Computed values

| Formula | System | Theory | Remark | Core-level Zn 2p3/2 binding energy (from the vacuum level of the adsorbate-free surface, calibrated to one measured line) [eV] |
|---|---|---|---|---|
| hydroxylated wurtzite ZnO(0001), with 5.6 bridging OH per nm² | surface Zn atom (bonded to 5 O; 1.1 Å below the adsorbate-free surface's top heavy atom; one of 2 alike) beside intact adsorbed SiMe3(NMe2), coverage 0.92 per nm² | HSE06 ΔSCF on r2SCAN+rVV10 geometries | its lab check passed, but had no case like this; the slab has an unscreened polarization field; the slab's own field lowers the top's lines by roughly 0.2 eV against the substrate's; its calibration, in a metal, may not carry over; a bond of the surface opens | 1024.28 |